Calculated properties

formula; case; method; remark; result
O vacancy with added NH near the interface of SiO2 on the polar faces of GaN; a-SiO2/GaN(0001) Ga-face, interface 1, 0.7 Å into the a-SiO2; r2SCAN; "one site in one model; this method missed its lab check"; "length of the N-H bond, charge 0 1.025 angstrom; harmonic N-H stretch frequency at charge 0 3365 cm^-1; anharmonically corrected N-H stretching frequency, q = 0 3199 cm^-1; harmonic N-D bond-stretching wavenumber, charge state q = 0 2459 cm^-1; anharmonic stretch wavenumber of the N-D bond, charge 0 2370 cm^-1"
P on Si's site with added H near the interface of nitrided SiO2 on 4H-SiC(11-20); 2.2 Å from interface 1, 4H-SiC side; r2SCAN; "one site in one model; its depth differs with its charge; this method missed its lab check"; "length of the N-H bond, charge +2 1.031 angstrom; harmonic N-H stretch frequency at charge +2 3298 cm^-1; anharmonically corrected N-H stretching frequency, q = +2 3137 cm^-1; harmonic N-D bond-stretching wavenumber, charge state q = +2 2410 cm^-1; anharmonic stretch wavenumber of the N-D bond, charge +2 2323 cm^-1"
dangling bond on nitrogen bridging two silicon atoms, with hydrogen introduced, near the interface of a Si3N4 film on (001)-oriented Si; z = 3.1 Å into amorphous Si3N4, with z = 0 at interface 1; r2SCAN; "one site in one model; this method missed its lab check"; "length of the N-H bond, charge 0 1.019 angstrom; harmonic N-H stretch frequency at charge 0 3442 cm^-1; anharmonically corrected N-H stretching frequency, q = 0 3284 cm^-1; harmonic N-D bond-stretching wavenumber, charge state q = 0 2515 cm^-1; anharmonic stretch wavenumber of the N-D bond, charge 0 2430 cm^-1"